DFT results

1. amorphous SiC:H with a hydrogen content of 42 at.% (simulation cell Si40C44H60), reaction Si-Si + H2O → Si-OH + H-Si of one molecule with one Si-Si bond, at one 2.4 Å bond picked as typical, with the attacked Si bonded to 1 H, 1 C and 2 Si, and the leaving Si to 3 C and 1 Si at angles of 89°, 111° and 119° to the bond, in the product: r2SCAN+rVV10 (remark: the glass is a bond-switching model) Si–Si distance between the attacked center and the leaving atom 3.42 Å, distance from the molecule-derived O to the attacked Si site 1.66 Å, distance between the O of the molecule and the transferred H 2.31 Å, leaving Si–transferred H separation 1.49 Å